DFT results

| Compound | Symmetry | Functional | Calculated VBM–CBM gap [eV] |
|---|---|---|---|
| Al₃RuNi | I4mm, No. 107 | HSE12s+SOC | 0.00 |